Computed values

crystal	case	theory	remark	result
amorphous-phase SiO2, θ(F) = 4.1 nm⁻²	etch step (*O)SiF3 + F(g) → *O• + SiF4(g) (F• breaking the last Si-O back bond, from the Si side; once the site has reacted with 1 HF), four-coordinate silicon site, initial bond distances 1.56, 1.56 and 1.57 Å to fluorine and 1.60 Å to oxygen, 1.45 nm² cell	r²SCAN+rVV10	one patch of a glass that a learned potential made; one site of one small amorphous model; the surface is metastable, as it has a lower form	Si-F separation at the saddle point (bond formed in the reaction) 2.35 Å; interatomic Si-O distance in the activated complex (bond cleaved by the reaction) 1.63 Å; lower bound on the imaginary frequency of the transition state 56 cm^-1
Si(100)-(2×1), with one I on each dimer atom	etch step (*Si)2(*SiI)SiI + HF(g) → (*Si)2SiIF + *SiHI (HF breaking the Si-Si dimer bond), 1.18 nm² cell	r²SCAN+rVV10	includes the strain of a crowded layer	Si-F distance at the transition state (a bond that the reaction forms) 1.92 Å; Si-H distance at the transition state (a bond that the reaction forms) 1.75 Å; fluorine–hydrogen separation in the transition state for the bond that breaks 1.19 Å; scissile Si–Si bond length in the transition-state geometry 2.82 Å; lower bound on the imaginary frequency of the transition state 1072 cm^-1
H-terminated 4H-SiC(0001) (one H per surface Si atom)	etch step (*C)SiF3 + HF(g) → *CH + SiF4(g) (HF breaking the last Si-C back bond; once the site has reacted with 2 HF), simulation cell of 0.98 nm²	r²SCAN+rVV10	on the hexagonally stacked one of this polytype's two terraces; other bonds change too; the saddle covers only a later part of the step	Si-F distance at the transition state (a bond that the reaction forms) 2.65 Å; C-H distance at the transition state (a bond that the reaction forms) 1.32 Å; fluorine–hydrogen separation in the transition state for the bond that breaks 1.23 Å; silicon–carbon separation in the transition state for the bond that breaks 1.86 Å; lower bound on the imaginary frequency of the transition state 770 cm^-1